{"formula": "rhombohedral B2S6SnTi", "sg": "R-3", "case": "-0.5% isotropic strain within the (0001) plane", "xc": "DFT (PBEsol)", "lowest optical phonon at the zone centre (negative if imaginary) [cm⁻¹]": 33.29}
{"formula": "hexagonal CoGeMn", "sg": "P6_3/mmc", "xc": "HSE03", "lowest optical phonon at the zone centre (negative if imaginary) [cm⁻¹]": 24.35}
{"formula": "cubic InIrZnZr", "sg": "F-43m", "case": "+2% [110] uniaxial strain", "xc": "PET-OMat-S (machine-learned potential)", "lowest optical phonon at the zone centre (negative if imaginary) [cm⁻¹]": 92.95}
{"formula": "cubic CaH6Zr", "sg": "Fm-3m", "xc": "PET-MAD-S 1.6 (machine-learned potential)", "lowest optical phonon at the zone centre (negative if imaginary) [cm⁻¹]": -514.6}
{"formula": "monoclinic Be2CdS4Zn", "sg": "Pm", "xc": "DFT (PBEsol)", "lowest optical phonon at the zone centre (negative if imaginary) [cm⁻¹]": 62.90, "mean electronic relative permittivity": 5.890, "long-wavelength refractive index (mean over directions)": 2.427}
{"formula": "trigonal In2LuZr3", "sg": "P-3m1", "case": "cell parameters taken from HfZr3In2", "xc": "r2SCAN meta-GGA", "lowest optical phonon at the zone centre (negative if imaginary) [cm⁻¹]": 71.05}
{"formula": "cubic Cu4PdSb", "sg": "F-43m", "case": "[001]–[110] shear strain: +2.25%", "xc": "PET-OMAD-S (machine-learned potential)", "lowest optical phonon at the zone centre (negative if imaginary) [cm⁻¹]": 15.46}
{"formula": "tetragonal BiF2Pb2SbZn2", "sg": "P4mm", "xc": "PET-MAD-S 1.6 (machine-learned potential)", "lowest optical phonon at the zone centre (negative if imaginary) [cm⁻¹]": 25.08}
{"formula": "orthorhombic CoGaMoRh5", "sg": "Pmmm", "xc": "DFT (PBEsol)", "lowest optical phonon at the zone centre (negative if imaginary) [cm⁻¹]": 122.1}
{"formula": "tetragonal AuLa2LiO2Se2", "sg": "P-4m2", "xc": "DFT (PBEsol)", "lowest optical phonon at the zone centre (negative if imaginary) [cm⁻¹]": 34.76}
{"formula": "monoclinic Ge4SiSn3", "sg": "Cm", "case": "2 GPa", "xc": "PET-OMAD-S (machine-learned potential)", "lowest optical phonon at the zone centre (negative if imaginary) [cm⁻¹]": 20.90}
{"formula": "CdIn4Sb4S", "sg": "R3m", "xc": "r2SCAN meta-GGA", "lowest optical phonon at the zone centre (negative if imaginary) [cm⁻¹]": 25.07}
{"formula": "rhombohedral CdO4Zn3", "sg": "R3m", "xc": "SevenNet-l3i5 (machine-learned potential)", "lowest optical phonon at the zone centre (negative if imaginary) [cm⁻¹]": 45.75}
{"formula": "Fe5Ge", "sg": "Cmmm", "xc": "PET-OMat-S (machine-learned potential)", "lowest optical phonon at the zone centre (negative if imaginary) [cm⁻¹]": 98.59}
{"formula": "hcp Cd", "case": "uniaxial ε_[11-20] = -2.25%, ε⊥ = 0", "xc": "MACE-MPA-0 (machine-learned potential)", "lowest optical phonon at the zone centre (negative if imaginary) [cm⁻¹]": 30.12}
{"formula": "KRhSe2", "sg": "R3m", "xc": "DFT (PBEsol)", "lowest optical phonon at the zone centre (negative if imaginary) [cm⁻¹]": 99.23}